Calculated properties

compound	symmetry	system	functional	remark	result
monoclinic ZnGd₂O₄	C2/m	-	r²SCAN	-	magnetic moment 0.00 μB per atom
tetragonal HgLiCsTe₂	I-4m2	Hg on the Li site (HgLi)	r2SCAN+rVV10 with HSE06 band edges	further charges may be stable	N_unpaired (q = +1) 0.00; N_unpaired (q = 0) 1
cristobalite-type BAsO4	I-4	B on As's site	r2SCAN with HSE06 band edges	further charges may be stable	PL FWHM (300 K, hole capture, initial charge -2) 0.73 eV
orthorhombic V₂O₃ (vanadium(III) oxide)	Iba2	(011) face, VO₂-terminated, with V₂O₂ beneath, from the bulk band edges	r2SCAN+U	-	ionization energy 4.33 eV